r²SCAN predicts that Ti on Al's site in zinc-blende AlAs [F-43m] (net spin 0 μB at charge +1 and 1 μB at charge 0) (remark: this method missed its lab check) has a (+/0) donor level above the valence band of 0.75 eV and a (+/0) donor level below the conduction band of 1.06 eV. HISS predicts that a chromium dopant on a titanium site (Cr_{Ti}) in antiferrodistortive SrTiO3 (total magnetic moment 0 μB for q = +2 and 1 μB for q = +1) (remark: the same atoms are lower as another defect; depends on the cell's size; the host itself traps this carrier about as well; may include a distortion of the host itself; this method missed its lab check) has a (2+/+) double donor level above the valence band of 0.50 eV and a (2+/+) double donor level below the conduction band of 3.56 eV. r²SCAN predicts that Mo interstitial in a-GeSe (cell average, taking the minimum-energy configuration from each cell) (remark: not checked against measurements; a learned potential made the glass; inside a band) has a (3+/2+) triple donor level above the valence band of -0.02 eV. r2SCAN with HSE06 band edges gives silicon in an interstitial position (Si_{i}) in BN [#216] (remark: a lower state may be missing; the guest may have taken a host atom's site; an unsure finite-size correction; the host's gap may be too narrow) a (4+/2+) transition level above the valence band of 1.64 eV, a (4+/2+) transition level below the conduction band of 4.15 eV, a (2+/+) double donor level above the valence band of 2.60 eV and a (2+/+) double donor level below the conduction band of 3.19 eV. HSEsol predicts that B on Si's site next to F on O's site in HfSiO4 [I41/amd] (in its lowest form at each charge) (remark: not checked against measurements) has a (+/0) donor level above the valence band of 0.28 eV, a pressure coefficient of the (+1/0) transition level relative to the valence band maximum of -10 meV/GPa and a pressure coefficient of the depth of the (+1/0) charge transition level below the conduction band edge of 32 meV/GPa. HSE06 + a hydrogenic model with r2SCAN's band mass predicts that an iodine dopant on a selenium site (I_{Se}) in ordered ZnSe0.25S0.75 [#215] (ordered alloy) (remark: the host's gap may be too narrow; this method missed its lab check) has a (+/0) donor level above the valence band of 3.00 eV and a (+/0) donor level below the conduction band of 0.03 eV. DD-r2SCAN predicts that a ruthenium dopant on a silicon site (Ru_{Si}) in 4H-SiC [#186] (at the h site of Si, total magnetic moment 0 μ_B for q = 0 and 1 μ_B for q = -1) has a (0/-) acceptor level above the valence band of 2.85 eV and a (0/-) acceptor level below the conduction band of 0.65 eV. HSE06 predicts that the hydrogen-hafnium pair (H_{i}–Hf_{Si}) in quartz (SiO2) [#154] (lowest-energy configuration for each charge state) (remark: not checked against measurements) has a (+/-) transition level above the valence band of 4.84 eV, a pressure coefficient of the (+1/-1) transition level relative to the valence band maximum of 30 meV/GPa and a pressure coefficient of the depth of the (+1/-1) charge transition level below the conduction band edge of 75 meV/GPa. HSE06 gives a rhodium dopant on an indium site (Rh_{In}) in InP (total magnetic moment 0 μB for q = +2 and 1 μB for q = +1) a (2+/+) double donor level above the valence band of 0.14 eV and a (2+/+) double donor level below the conduction band of 1.21 eV. r2SCAN with HSE06 band edges predicts that Co on In's site in InAl3As4 [P-43m] (an ordered alloy) (remark: not converged with the cell's size; less sure for a partly filled d or f shell; this method missed its lab check) has a (0/-) acceptor level above the valence band of 0.39 eV and a (0/-) acceptor level below the conduction band of 1.76 eV. DD-r2SCAN predicts that a ruthenium dopant on a cadmium site (Ru_{Cd}) in CdTe (total magnetic moment 4 μB for q = 0 and 3 μB for q = -1) has a (0/-) acceptor level above the valence band of 1.28 eV and a (0/-) acceptor level below the conduction band of 0.52 eV. r2SCAN+rVV10 with HSE06 band edges + a polaron self-interaction correction predicts that an arsenic dopant on a tellurium site (As_{Te}) in ordered Mg0.75Cd0.25Te [#215] (ordered alloy) (remark: spin-orbit coupling matters here, and is left out; the host's gap may be too narrow; this method missed its lab check) has a (0/-) acceptor level above the valence band of 0.87 eV and a (0/-) acceptor level below the conduction band of 1.89 eV. r2SCAN+rVV10 + spin-orbit coupling gives Te on Se's site beside a vacancy of Se in the same plane in free-standing monolayer 2H-WSe2 (remark: such values missed their lab check) a (0/-) acceptor level above the valence band of 1.26 eV, a (0/-) acceptor level below the conduction band of 0.15 eV and a (0/-1) charge transition level relative to the vacuum level of -3.83 eV. r²SCAN predicts that an extra Mo atom in amorphous MgSiO3 (mean over cells' lowest sites) (remark: not checked against measurements; a learned potential made the glass) has a (4+/3+) transition level above the valence band of 0.45 eV, a (3+/+) transition level above the valence band of 2.29 eV and a (+/0) donor level above the valence band of 3.26 eV. DD-RSH-CAM predicts that interstitial P in MgZnSe2 [P-4m2] (an ordered alloy) (remark: a lower state may be missing; the guest may have taken a host atom's site; this method missed its lab check) has a (3+/+) transition level above the valence band of 0.86 eV and a (3+/+) transition level below the conduction band of 2.89 eV. HSE06 predicts that the tungsten-carbon pair (W_{Hf}–C_{O}) in baddeleyite-type HfO2 (lowest-energy configuration for each charge state) (remark: its two charges lie on unlike sites or axes; not checked against measurements) has a (-/2-) double acceptor level above the valence band of 5.00 eV, a pressure coefficient of the (-1/-2) transition level relative to the valence band maximum of 12 meV/GPa and a pressure coefficient of the depth of the (-1/-2) charge transition level below the conduction band edge of -11 meV/GPa. DD-r2SCAN predicts that the nitrogen-boron pair (N_{Ge}–B_{Ge}) in Ge (total magnetic moment 2 μB for q = -2 and 1 μB for q = -3) (remark: one charge is never the lowest (negative U); the spin is unsure; it has rearranged away from the named sites; the pair isn't bound at some charges) has a (2-/3-) triple acceptor level above the valence band of 0.61 eV and a (2-/3-) triple acceptor level below the conduction band of 0.10 eV. HSE06 predicts that an adatom of Co on free-standing monolayer 1T-HfS2 (remark: a shallow level, mostly set by the cell's size; depends on the cell's size; such values missed their lab check) has a (+/0) donor level above the valence band of 1.89 eV, a (+/0) donor level below the conduction band of 0.29 eV and a (+1/0) charge transition level relative to the vacuum level of -5.17 eV. HSE06 + a hydrogenic model with r2SCAN's band mass gives F on Se's site in rock-salt PbSe [Fm-3m] (remark: spin-orbit coupling matters here, and is left out; this method missed its lab check) a (+/0) donor level above the valence band of 0.72 eV and a (+/0) donor level below the conduction band of 0.00 eV. DD-r2SCAN predicts that Ga on Hf's site next to interstitial H in HfZrO4 [Pc] (an ordered alloy, in its lowest form at each charge) (remark: not checked against measurements) has a (0/2-) transition level above the valence band of 4.70 eV, a pressure coefficient of the (0/-2) transition level relative to the valence band maximum of 7 meV/GPa and a pressure coefficient of the depth of the (0/-2) charge transition level below the conduction band edge of 6 meV/GPa. DD-RSH-CAM predicts that P on Se's site in MgZn3Se4 [P-43m] (an ordered alloy) (remark: a charge may not be stable; this method missed its lab check) has a (3+/+) transition level above the valence band of 0.28 eV and a (3+/+) transition level below the conduction band of 3.09 eV. HSE06 gives the nitrogen-magnesium pair (N_{O}–Mg_{Zr}) in monoclinic ZrO2 (lowest-energy configuration for each charge state) (remark: not checked against measurements) a (2+/+) double donor level above the valence band of 2.13 eV, a pressure coefficient of the (+2/+1) transition level relative to the valence band maximum of -15 meV/GPa and a pressure coefficient of the depth of the (+2/+1) charge transition level below the conduction band edge of 12 meV/GPa. r2SCAN with HSE06 band edges gives a rhodium dopant on a titanium site (Rh_{Ti}) in rhombohedral BaTiO3 [#160] (remark: less sure for a partly filled d or f shell; the host's gap is unsure) a (2+/+) double donor level above the valence band of 1.03 eV, a (2+/+) double donor level below the conduction band of 2.92 eV, a (-/2-) double acceptor level above the valence band of 3.40 eV and a (-/2-) double acceptor level below the conduction band of 0.56 eV. DD-RSH-CAM + a hydrogenic model with r2SCAN's band mass predicts that gold in an interstitial position (Au_{i}) in ordered GeSe0.75S0.25 [#2] (ordered alloy) (remark: a lower state may be missing; spin-orbit coupling matters here, and is left out; less sure for a partly filled d or f shell; this method missed its lab check) has a (+/0) donor level above the valence band of 1.40 eV and a (+/0) donor level below the conduction band of 0.01 eV. DD-r2SCAN gives the vacancy-indium pair (Vac_{O}–In_{Ga}) in monoclinic Ga2O3 (lowest-energy configuration for each charge state) (remark: the pair may not be bound; its two charges lie on unlike sites or axes; not checked against measurements) a (2+/0) transition level above the valence band of 3.26 eV, a pressure coefficient of the (+2/0) transition level relative to the valence band maximum of -27 meV/GPa and a pressure coefficient of the depth of the (+2/0) charge transition level below the conduction band edge of 72 meV/GPa. DD-r2SCAN predicts that Ta on Ga's site in CuAu-I ordered InGaAs2 [P-4m2] (net spin 0 μB at charge +2 and 1 μB at charge +1) has a (2+/+) double donor level above the valence band of 0.13 eV and a (2+/+) double donor level below the conduction band of 0.52 eV. r2SCAN+rVV10 predicts that the intralayer interstitial W_i in unsupported monolayer WSi2N4 (remark: the same atoms are lower as another defect; such values missed their lab check) has a (+/0) donor level above the valence band of 0.32 eV, a (+/0) donor level below the conduction band of 1.92 eV, a (+1/0) charge transition level relative to the vacuum level of -4.90 eV, a (0/-) acceptor level above the valence band of 1.94 eV, a (0/-) acceptor level below the conduction band of 0.30 eV and a (0/-1) charge transition level relative to the vacuum level of -3.28 eV. DD-r2SCAN predicts that an iron dopant on a titanium site (Fe_{Ti}) in rutile TiO2 (total magnetic moment 4 μB for q = +2 and 3 μB for q = +1) (remark: one charge is never the lowest (negative U); the spin is unsure; depends on the cell's size; the host itself traps this carrier about as well) has a (2+/+) double donor level above the valence band of 0.46 eV and a (2+/+) double donor level below the conduction band of 3.02 eV. HISS predicts that the oxygen-hydrogen pair (O_{i}–H_{i}) in bixbyite In2O3 [#206] (total magnetic moment 1 μB for q = 0 and 0 μB for q = -1) (remark: one charge is never the lowest (negative U); this method missed its lab check) has a (0/-) acceptor level above the valence band of 2.08 eV and a (0/-) acceptor level below the conduction band of 1.47 eV. HSE06 predicts that carbon in an interstitial position (C_{i}) in ordered Mg0.125Zn0.875Se [#216] (ordered alloy) (remark: a lower state may be missing; a charge may not be stable; the host's gap may be too narrow; this method missed its lab check) has a (3+/2+) triple donor level above the valence band of 0.17 eV, a (3+/2+) triple donor level below the conduction band of 2.32 eV, a (-/2-) double acceptor level above the valence band of 2.49 eV and a (-/2-) double acceptor level below the conduction band of 0.00 eV. dielectric-dependent range-separated hybrid r2SCAN predicts that the Al adatom defect in free-standing monolayer GaTe (remark: depends on the cell's size; the same atoms are lower as another defect; such values missed their lab check) has a (0/-) acceptor level above the valence band of 2.68 eV, a (0/-) acceptor level below the conduction band of 0.16 eV and a (0/-1) charge transition level relative to the vacuum level of -3.41 eV. DD-RSH-CAM predicts that a silver dopant on a boron site (Ag_{B}) in zinc-blende BP (remark: less sure for a partly filled d or f shell; a charge may not be stable) has a (2+/+) double donor level above the valence band of 0.06 eV and a (2+/+) double donor level below the conduction band of 1.89 eV.